DFT results

Within transition-state theory on r2SCAN+rVV10, the reaction Hf(MeCp)2Me(OMe) → C14H19HfO* + H* (by C-H scission; Hf(MeCp)2Me(OMe) = methoxo(methyl)bis(methylcyclopentadienyl)hafnium) at a full inhibitor layer of pyridine (bound by pyridine → pyridine*; 2.5 per nm²) on bare Ru(0001) (1.57 nm² cell, gas at 10 Pa) (remark: not checked against measurements; assumes that the H is carried off; the inhibitors move aside, over an unknown barrier; with estimated vibrations) is found to have a log10 of the net rate per site in s⁻¹ at 150 °C, for this reaction in the absence of competing ones of -7.0, a log10 of the net rate per site in s⁻¹ at 250 °C, for this reaction in the absence of competing ones of -6.5 and a log10 of the net rate per site in s⁻¹ at 350 °C, for this reaction in the absence of competing ones of -6.1. Within transition-state theory on rev-vdW-DF2//r2SCAN+rVV10, the reaction [C4H9N]H* + Hf(NMe2)4 → [C4H9N]Hf(NMe2)3* + HNMe2 (Hf(NMe2)4 = tetrakis(dimethylamido)hafnium) at a full inhibitor layer of butylamine (bound by BuNH2 + OH* → C4H10N* + H2O; 4.2 per nm²) on amorphous HfO₂ surface bearing 6.7 OH groups per nm² (10 Pa gas pressure, 1.19 nm² cell) (remark: not checked against measurements; one patch of a glass that a learned potential made; with estimated vibrations) is found to have a log10 of the net rate per site in s⁻¹ at 150 °C, for this reaction in the absence of competing ones of -31.0, a log10 of the net rate per site in s⁻¹ at 250 °C, for this reaction in the absence of competing ones of -26.5 and a log10 of the net rate per site in s⁻¹ at 350 °C, for this reaction in the absence of competing ones of -23.5. Within transition-state theory on ωB97M-V//r2SCAN+rVV10, the reaction [C3H8Si]H* + RuO4 → [C3H8Si]ORuO2(OH)* at a full inhibitor layer of (dimethylamino)trimethylsilane (bound by SiMe3(NMe2) + H* → SiC3H9* + C2H7N; 0.7 per nm²) on methylated amorphous SiO₂ with 2.8 Si-CH₃/nm² and 1.4 OH/nm² (model of SiOCH) (10 Pa gas pressure, 1.45 nm² cell) (remark: not checked against measurements; an unconfirmed saddle; its electronic state is in doubt; one patch of a glass that a learned potential made; the product can fall back, so it assumes a further step that takes 1 s; the slab may have a lower form; with estimated vibrations) is found to have a log10 of the net rate per site in s⁻¹ at 150 °C, for this reaction in the absence of competing ones of -8.4, a log10 of the net rate per site in s⁻¹ at 250 °C, for this reaction in the absence of competing ones of -6.8 and a log10 of the net rate per site in s⁻¹ at 350 °C, for this reaction in the absence of competing ones of -5.6. Within transition-state theory on HSE06-D3(BJ)//r2SCAN+rVV10, the reaction N-H* + MoO2Cl2 → N-MoO2Cl* + HCl at a full inhibitor layer of butyltrihydroxysilane (bound by Si(nBu)(OH)3 + NH2* → SiC4H11O3* + NH3; 3.4 per nm²), less one molecule per cell, on non-crystalline Si₃N₄ with 4.3 surface NH₂ and 4.3 surface NH per square nanometer (10 Pa gas pressure, 1.16 nm² cell) (remark: not checked against measurements; an unconfirmed saddle; its edge-sharing tetrahedra may be unusually reactive; one patch of a glass that a learned potential made; the reference layer relaxed to a lower form; the separated products may be too high; the slab has a lower form; with estimated vibrations) is found to have a log10 of the net rate per site in s⁻¹ at 250 °C, for this reaction in the absence of competing ones of 4.0, a log10 of the net rate per site in s⁻¹ at 400 °C, for this reaction in the absence of competing ones of 3.6 and a log10 of the net rate per site in s⁻¹ at 550 °C, for this reaction in the absence of competing ones of 3.3. The reaction AlMe3 → AlMe2* + Me* (AlMe3 = trimethylaluminium) at a full inhibitor layer of bis(dimethylamino)dimethylsilane (bound by SiMe2(NMe2)2 → SiC4H12N* + C2H6N*; 1.3 per nm²), less one molecule per cell, on bare W(110) surface (10 Pa gas pressure, 1.48 nm² cell) was studied in transition-state theory on optB88-vdW//r2SCAN+rVV10 (remark: not checked against measurements; from a constrained structure, not a true saddle; the product can fall back, so it assumes a further step that takes 1 s; with estimated vibrations), where its log10 of the net rate per site in s⁻¹ at 150 °C, for this reaction in the absence of competing ones equals 0.8, its log10 of the net rate per site in s⁻¹ at 250 °C, for this reaction in the absence of competing ones equals 0.6 and its log10 of the net rate per site in s⁻¹ at 350 °C, for this reaction in the absence of competing ones equals 0.4. Within transition-state theory on rev-vdW-DF2//r2SCAN+rVV10, the reaction O-H* + MoCl5 → O-MoCl4* + HCl at a full inhibitor layer of dichlorodimethylsilane (bound by SiMe2Cl2 + H* → SiC2H6Cl* + HCl; 3.6 per nm²) on amorphous Al2O3 with 7.2 OH per nm² (1.11 nm² cell, gas at 10 Pa) (remark: not checked against measurements; from a constrained structure, not a true saddle; one patch of a glass that a learned potential made; the final products' energy is unknown; the slab has a lower form; with estimated vibrations) is found to have a log10 of the net rate per site in s⁻¹ at 250 °C, for this reaction in the absence of competing ones of -44.2, a log10 of the net rate per site in s⁻¹ at 400 °C, for this reaction in the absence of competing ones of -34.9 and a log10 of the net rate per site in s⁻¹ at 550 °C, for this reaction in the absence of competing ones of -29.0.